Calculated properties

GGA-PBEsol predicts that Fe$_2$Co$_3$Ni$_3$ in P$\bar{4}$m2, tetragonal has a net magnetization of 1.47 μ_B/atom.
GGA-PBEsol gives A15 Nb$_3$Ga in Pm$\bar{3}$n, cubic (remark: doubtful: the average over energy may be far from the value at the Fermi level itself, and can even change the other way) a D(E) averaged from about 0.2 eV below to about 0.2 eV above E$_F$ of 1.562 states/eV per atom.
LAK predicts that Sc$_2$PbSnO$_6$ in R$\bar{3}$, rhombohedral (remark: doubtful) has a CBM effective mass of 1.36 m₀.
DFT-LDA predicts that ordered In$_{0.5}$Ga$_{0.5}$S in P$\bar{6}$m2, hexagonal has a directionally averaged hole effective mass (harmonic mean) of 0.293 m₀.
GGA-PBEsol predicts that CoZnO$_3$ in R$\bar{3}$, rhombohedral (-1% uniaxial strain along [0001]) has a mean atomic volume of 9.3 Å^3/atom.
AIREBO (force field) gives diamond (C) (+2% biaxial strain in the (110) plane) a lowest zone-centre optic mode frequency (negative when imaginary) of 1501 1/cm.
GGA-PBEsol gives MgSnPbBr$_6$ in P312, trigonal (at 2 GPa) a mean atomic volume of 29.5 Å^3/atom.
r²SCAN predicts that TiWZn6 in P4/mmm has a D(E) averaged from about 0.2 eV below to about 0.2 eV above E$_F$ of 0.324 states/eV per atom.